DFT results

Q: What does HSE06 give for Cr_La in hexagonal lanthana (charge -1, spin 2, about C1 symmetry, nucleus: Cr with 4 O at 2.00 to 2.11 Å, part of the defect and with the most spin)?
A: The Voronoi atomic spin population ρ is 3.734 electrons, the integrated s spin density inside the atomic PAW sphere is 0.059 electrons, the p-projected spin magnetization within the atom's PAW sphere is 0.028 electrons and the d contribution to the site's PAW-sphere spin magnetisation is 3.495 electrons.

Task: estimate the r2SCAN on HSE06 geometries result for the (Ca_Al–Hf_Al) defect complex in 2H-aluminum nitride (charge +1, spin 1/2, about C1 symmetry, nucleus: Hf with 4 N at 1.98 to 2.05 Å, part of the defect, 4.74 Å from the atom with the most spin).
Answer: Voronoi atomic spin population ρ 0.000 electrons

Task: estimate the PBEsol on HSE06 geometries result for the (La_Zr–V_O) defect complex in zirconium orthosilicate (space group I41/amd) (charge -2, spin 1/2, about Cs symmetry, nucleus: Si with 3 O at 1.69 to 1.72 Å, 3.03 Å from the atom with the most spin).
Answer: Voronoi atomic spin population ρ 0.097 electrons

Q: What does DD-PBE0 on HSE06 geometries give for the (Au_Si–Sb_Si) defect complex in silicon-I (charge -1, spin 1/2, about Cs symmetry, nucleus: Si with 4 Si at 2.32 to 2.36 Å, 3.84 Å from the atom with the most spin, mean of 2 alike)?
A: The Voronoi atomic spin population ρ is 0.018 electrons.

Task: estimate the HSE06 result for the (La_Zr–La_Zr) defect complex in ordered Hf0.5Zr0.5O2 (space group Pc) (polar orthorhombic phase, Hf and Zr in alternate (001) planes, charge -1, spin 1/2, about C1 symmetry, nucleus: Hf with 7 O at 1.98 to 2.30 Å, 3.97 Å from the atom with the most spin) (remark: this charge is never the stable one).
Answer: Voronoi atomic spin population ρ 0.007 electrons, p-projected spin magnetization within the atom's PAW sphere 0.002 electrons and d contribution to the site's PAW-sphere spin magnetisation 0.003 electrons

Q: What does HSE06 give for Au on Si's site in 4H-SiC (space group P63mc) (4H polytype, charge 0, spin 3/2, on the hexagonal site of Si, about C3v symmetry, nucleus: Au with 4 C at 2.12 to 2.13 Å, part of the defect and with the most spin)?
A: The Voronoi atomic spin population ρ is 0.614 electrons, the integrated s spin density inside the atomic PAW sphere is -0.021 electrons, the p-projected spin magnetization within the atom's PAW sphere is 0.250 electrons and the d contribution to the site's PAW-sphere spin magnetisation is 0.338 electrons.

Q: What does r2SCAN on HSE06 geometries give for Sb on Y's site in cubic Y2O3 (space group Ia-3) (charge -3, spin 1/2, on the Y site with 6 O at a mean 2.28 Å, about C2 symmetry, nucleus: O with 3 Y at 2.12 to 2.19 Å, 3.32 Å from the atom with the most spin, mean of 2 alike) (remark: this charge is never the stable one)?
A: The Voronoi atomic spin population ρ is 0.009 electrons.

Task: estimate the HSE06 result for the (Nb_Zr–V_O) defect complex in m-zirconium dioxide (charge -1, spin 1, on the O site with 4 Zr at a mean 2.21 Å, about C1 symmetry, nucleus: Nb with 6 O at 2.12 to 2.27 Å, part of the defect and with the most spin).
Answer: Voronoi atomic spin population ρ 1.472 electrons, integrated s spin density inside the atomic PAW sphere 0.012 electrons, p-projected spin magnetization within the atom's PAW sphere 0.014 electrons and d contribution to the site's PAW-sphere spin magnetisation 1.321 electrons

Task: estimate the HSE06 result for the (N_O–Si_Hf) defect complex in hafnon (hafnium orthosilicate) (charge 0, spin 1/2, about Cs symmetry, nucleus: Hf with 7 O at 2.11 to 2.25 Å and 1 N at 2.41 Å, 2.41 Å from the atom with the most spin).
Answer: Voronoi atomic spin population ρ -0.010 electrons, p-projected spin magnetization within the atom's PAW sphere -0.001 electrons and d contribution to the site's PAW-sphere spin magnetisation -0.010 electrons

Task: estimate the DD-PBE0 on HSE06 geometries result for Na_In in zinc-blende indium(III) phosphide (charge -1, spin 1/2, about C3v symmetry, nucleus: In with 4 P at 2.55 to 2.57 Å, 2.56 Å from the atom with the most spin, mean of 3 alike).
Answer: Voronoi atomic spin population ρ -0.003 electrons

Task: estimate the PBEsol on HSE06 geometries result for the (B_Ga–O_As) defect complex in zinc-blende gallium(III) arsenide (space group F-43m) (charge 0, spin 1/2, about C3v symmetry, nucleus: Ga with 4 As at 2.45 to 2.46 Å, 6.51 Å from the atom with the most spin, mean of 3 alike) (remark: this charge is never the stable one).
Answer: Voronoi atomic spin population ρ 0.003 electrons

Q: What does DD-PBE0 on HSE06 geometries give for Cu_Ga in zinc-blende gallium(III) phosphide (space group F-43m) (charge 0, spin 1, about C3v symmetry, nucleus: P with 1 Cu at 2.27 Å and 3 Ga at 2.34 Å, 2.27 Å from the atom with the most spin) (remark: sensitive to the k-mesh)?
A: The Voronoi atomic spin population ρ is 0.045 electrons.

Q: What does r2SCAN on HSE06 geometries give for Mn on Ga's site next to Si on Ga's site in wurtzite GaN (space group P63mc) (charge +1, spin 2, about Cs symmetry, nucleus: Mn with 4 N at 1.94 to 2.09 Å, part of the defect and with the most spin)?
A: The Voronoi atomic spin population ρ is 3.742 electrons.

Q: What does PBEsol on HSE06 geometries give for Sc_Ti in anatase titania (charge 0, spin 1/2, about C2v symmetry, nucleus: Sc with 6 O at 2.03 to 2.24 Å, part of the defect, 2.24 Å from the atom with the most spin) (remark: a lower, rearranged state exists)?
A: The Voronoi atomic spin population ρ is -0.003 electrons.

Q: What does r2SCAN on HSE06 geometries give for Ni_B in c-boron nitride (charge 0, spin 3/2, about Td symmetry, nucleus: Ni with 4 N at 1.79 Å, part of the defect and with the most spin)?
A: The Voronoi atomic spin population ρ is 1.707 electrons.

Q: What does HSE06 give for the (Nb_Hf–Sn_Hf) defect complex in m-hafnia (charge 0, spin 1/2, about C1 symmetry, nucleus: Hf with 7 O at 2.05 to 2.26 Å, 4.04 Å from the atom with the most spin)?
A: The Voronoi atomic spin population ρ is 0.003 electrons and the d contribution to the site's PAW-sphere spin magnetisation is 0.003 electrons.

Task: estimate the PBEsol on HSE06 geometries result for Ti_Ga in β-gallium(III) oxide (space group C2/m) (charge 0, spin 1/2, on the Ga site with 6 O at a mean 2.00 Å, about Cs symmetry, nucleus: Ga with 6 O at 1.93 to 2.07 Å, 3.07 Å from the atom with the most spin, mean of 2 alike).
Answer: Voronoi atomic spin population ρ 0.015 electrons

Task: estimate the DD-PBE0 on HSE06 geometries result for Al on Si's site next to F on O's site in Si2N2O (space group Cmc21) (charge -1, spin 1/2, about C1 symmetry, nucleus: Si with 1 O at 1.63 Å and 3 N at 1.71 to 1.73 Å, 3.1 Å from the atom with the most spin) (remark: this charge is never the stable one).
Answer: Voronoi atomic spin population ρ 0.014 electrons

Q: What does DD-PBE0 on HSE06 geometries give for vanadium incorporated on the silicon sublattice in β-silicon nitride (charge -1, spin 1, about Cs symmetry, nucleus: Si with 4 N at 1.67 to 1.75 Å, 2.96 Å from the atom with the most spin, mean of 2 alike)?
A: The Voronoi atomic spin population ρ is 0.008 electrons.

Q: What does r2SCAN on HSE06 geometries give for Cr_Ge in diamond-cubic germanium (at the measured lattice, charge -1, spin 3/2, about C3v symmetry, nucleus: Ge with 4 Ge at 2.43 to 2.46 Å, 3.96 Å from the atom with the most spin, mean of 3 alike) (remark: may be spin-contaminated; sensitive to the k-mesh)?
A: The Voronoi atomic spin population ρ is -0.001 electrons.

Task: estimate the HSE06 result for In_Sn in rutile stannic oxide (space group P42/mnm) (charge +1, spin 1, about C2v symmetry, nucleus: Sn with 6 O at 2.04 to 2.07 Å, 4.76 Å from the atom with the most spin, mean of 2 alike).
Answer: Voronoi atomic spin population ρ 0.000 electrons

Q: What does r2SCAN on HSE06 geometries give for the (Sb_Ge–V_Ge) defect complex in rutile germania (space group P42/mnm) (charge -2, spin 1/2, about C1 symmetry, nucleus: O with 2 Ge at 1.91 Å, with the most spin)?
A: The Voronoi atomic spin population ρ is 0.801 electrons.

Q: What does r2SCAN on HSE06 geometries give for the (Sn_Si–Cu_i) defect complex in low quartz (silicon dioxide) (charge 0, spin 1/2, about C1 symmetry, nucleus: Si with 4 O at 1.59 to 1.62 Å, 3.21 Å from the atom with the most spin) (remark: this charge is never the stable one)?
A: The Voronoi atomic spin population ρ is 0.003 electrons.

Task: estimate the PBEsol on HSE06 geometries result for Ni_i in sapphire (aluminum oxide) (charge +1, spin 1/2, about Ci symmetry, nucleus: Ni with 6 O at 2.01 to 2.13 Å and 2 Al at 2.18 Å, part of the defect and with the most spin).
Answer: Voronoi atomic spin population ρ 0.836 electrons